Computed values

With M11, we obtain for KCdP (P-6m2) a calculated band gap of 4.86 eV.
With HSE06, we obtain for monoclinic Cd5S2SeTe2 (No. 12) a calculated band gap of 0.00 eV.
With AM05, we obtain for orthorhombic VTaO4 (No. 22) (remark: not the ground state) a calculated band gap of 0.00 eV.
With HSE06, we obtain for tetragonal Pd4Zn3Al (No. 139) a calculated band gap of 0.00 eV.
With HISS+SOC, we obtain for tetragonal Li3NbO4 (No. 139) (external pressure of 1.5 GPa) a calculated band gap of 3.32 eV.
With PBE0, we obtain for LiTaF6 (Fm-3m) a calculated band gap of 9.16 eV.
With DD-PBE0, we obtain for hexagonal BBr3 (No. 176) (external pressure of 2 GPa) a calculated band gap of 5.96 eV.
Calculations on rhombohedral Pb3SnSTe3 (No. 160) (+2% strain applied along the [0001] axis) with AM05 yield a calculated band gap of 0.20 eV.
With PBEsol, we obtain for hexagonal SrRh3Sn2 (No. 183) (fixed CaRh3Sn2 cell) a calculated band gap of 0.00 eV.
Calculations on CsBeAs (C2/m) with PBEsol yield a calculated band gap of 1.45 eV.
Experiment gives unstrained WSe2 (2H) a band gap of 1.2 eV (indirect, bulk). With RS-DDH, we obtain for 3R-WSe2 ((0001) in-plane biaxial strain of +1%) a calculated band gap of 1.39 eV.
In the lab, unstrained BeO (P63mc) shows a band gap of 10.5 eV. With DD-r²SCANH, we obtain for cubic BeO (No. 216) (+3% (001) biaxial strain, out-of-plane dimension fixed) a calculated band gap of 10.21 eV.
Calculations on tetragonal LiLa2CuO2S2 (No. 115) with HISS yield a calculated band gap of 3.81 eV.
Calculations on AcZn2PN4 (I-42m) with EV93 yield a calculated band gap of 1.70 eV.
Calculations on SiSSe (C2/m) (-4.5% biaxial strain in the (001) plane) with r²SCAN yield a calculated band gap of 2.60 eV.
In the lab, unstrained SnS (Pnma) shows a band gap of 1.1 eV. Calculations on alpha-SnS ((100) in-plane biaxial strain of +2%) with HSE06 yield a calculated band gap of 1.68 eV.
Calculations on monoclinic Ga2Al2BiSb3 (No. 5) with HSE06 yield a calculated band gap of 0.94 eV.
Calculations on BaSiO3 (Pm-3m) (on the lattice of SrSiO3) with PBEsol yield a calculated band gap of 2.90 eV.
Calculations on orthorhombic Ga2Al3P3Bi2 (No. 44) with HSE06 yield a calculated band gap of 0.86 eV.
Calculations on tetragonal Mg2PdIn (No. 123) with HSE06 yield a calculated band gap of 0.00 eV.
With HISS, we obtain for monoclinic Sc2InGa2N5 (No. 12) a calculated band gap of 3.79 eV.
Calculations on NbCo2Cu (Fm-3m) (on the lattice of NbCo2Al) with LDA yield a calculated band gap of 0.00 eV.
Measurements on BeSe (F-43m) find a band gap of 4.2 eV. Calculations on wurtzite BeSe (P63mc) with HSE06 yield a calculated band gap of 4.16 eV.
Experimentally, unstrained CoPt (phase not stated) has a band gap of 0 eV (metallic, no gap). Calculations on L10 CoPt (P4/mmm) (-1.2% uniaxial strain along [110]) with HSE06 yield a calculated band gap of 0.00 eV.